Calculated properties

Compound & Space group & Case & Method & Remark & Result \\
\hline
YScPt$_2$ (110) surface & Fm$\bar{3}$m, no. 225 & 9.5 Å thick film & optB88-vdW & doubtful: it includes the strain energy of another functional's geometry & surface energy γ 1.22 J/m² \\
Co$_2$Pt$_4$Ni$_3$ & C2/m, no. 12 & - & EAM (force field) & - & B$_0$ 200 GPa \\
Mg$_2$CuAs$_2$O$_8$ (001) surface & P$\bar{1}$, no. 2 & 6.2 Å thick film & hybrid DFT (HSE06) & - & IP 8.99 eV \\
Ba$_2$RuFeO$_6$ & Fm$\bar{3}$m, no. 225 & S-for-O substitution, 1-in-24 replacement & DFT-LDA & not the ground state; doubtful: the cells may be in different spin or electronic states, so their differences needn't come from the stated change & total spin magnetic moment of the cell 19.2 μB \\
PtCu$_2$Al & P4/mmm, no. 123 & neutral vacancy on the Cu sublattice, 32-site supercell, all Δμ = 0 relative to the elemental phases & DFT (PBEsol) & - & formation enthalpy 1.04 eV \\
Ba$_4$PtAg$_2$ (110) surface & C2/m, no. 12 & 13.5 Å thick film & hybrid DFT (HSE06) & - & work function φ 2.42 eV \\
HfCuZn & P31m, no. 157 & Pd-for-Cu substitution (next to 6 Hf and 3 Zn), 1-in-9 replacement & hybrid DFT (HSE06) & - & near-Fermi-level density of states (DOS, window half-width ≈ 0.4 eV) 0.462 states/eV per atom \\
Sn5CdTe3Se3 & P1 & - & DFT (r2SCAN) & - & mean bond length at the Te site for 6-fold coordination 3.209 Å \\
BaNiGa2 & Cmcm & Fe substituting for Ni, 1 in 8 & DFT (r2SCAN) & - & ΔE$_{sub}$ 1.16 eV \\
Ni$_3$SnSe$_4$ & Amm2, no. 38 & - & PET-OMat-S (machine-learned potential) & - & average volume per atom 21.6 Å^3/atom \\
Cs$_2$KIrH$_6$ (110) surface & Fm$\bar{3}$m, no. 225 & 9.3 Å thick film & hybrid DFT (HSE06) & - & theoretical band gap 2.74 eV \\
ordered Si$_{0.5}$Ge$_{0.1875}$Sn$_{0.3125}$ & P1, no. 1 & C-for-Sn substitution (next to 1 Ge and 3 Si), 1-in-10 replacement & DFT (r2SCAN) & - & ΔE$_{sub}$ 2.25 eV \\
CuCoNiS4 & Imma & neutral S vacancy (next to 2 Co, 1 Cu and 1 Ni), 28-atom cell, from the pure elements & DFT (PBEsol) & - & formation enthalpy 1.81 eV \\
HfTiGe$_2$O$_8$ & Imm2, no. 44 & - & DFT (PBEsol) & - & average volume per atom 10.5 Å^3/atom \\
Ga$_5$Al$_2$As$_3$Sb$_4$ & Imm2, no. 44 & neutral antisite As on the Sb sublattice (next to 1 Al and 3 Ga), 28-site supercell, all Δμ = 0 relative to the elemental phases & r²SCAN-L & doubtful: it includes the strain energy of another functional's geometry & formation enthalpy -0.44 eV \\
SrTi$_2$O$_5$ & C2, no. 5 & neutral vacancy on the O sublattice (site 5 of 8), 48-site supercell, all Δμ = 0 relative to the elemental phases & DFT (r2SCAN) & - & formation enthalpy 5.86 eV \\
TiSi$_2$ & P3$_2$12, no. 153 & Ga-for-Ti substitution, 1-in-9 replacement & rMS-RPBEl & doubtful: it includes the strain energy of another functional's geometry & ΔE$_{sub}$ 3.30 eV \\
Sr$_2$AgGeSi$_2$ & Fmmm, no. 69 & - & rMS-RPBEl & - & near-Fermi-level density of states (DOS, window half-width ≈ 0.4 eV) 0.206 states/eV per atom \\
Nb$_5$Bi (100) surface & Cmmm, no. 65 & 6.9 Å thick film & DFT (r2SCAN) & doubtful & near-Fermi-level density of states (DOS, window half-width ≈ 0.2 eV) 0.875 states/eV per atom \\
In$_3$Sn$_5$ & Pmmm, no. 47 & neutral vacancy on the In sublattice (next to 4 In and 8 Sn), 32-atom simulation cell & DFT (PBEsol) & - & near-Fermi-level density of states (DOS, window half-width ≈ 0.4 eV) 0.519 states/eV per atom \\
Rb$_2$TeBr$_4$I$_2$ & I4/m, no. 87 & neutral vacancy on the I sublattice, 36-atom simulation cell & r²SCAN+rVV10 & - & total spin magnetic moment of the cell 1 μB; largest local spin magnetic moment μ$_{spin}$ 0.334 μB \\
Cd$_2$Zn$_4$S$_3$Te$_3$ & P3m1, no. 156 & neutral vacancy on the S sublattice (next to 4 Zn), 48-atom simulation cell & DFT (r2SCAN) & - & average outward relaxation of the first-neighbor shell around the defect 0.009 Å; maximum host-atom displacement Δr$_{max}$ 0.729 Å \\
Lu2Pt & Pnma & - & PET-OMat-S (machine-learned potential) & - & formation enthalpy -1.00 eV/atom \\
HfNiZn11 & P-1 & neutral C interstitial, 26-atom cell, from the pure elements & DFT (PBEsol) & - & formation enthalpy 1.70 eV \\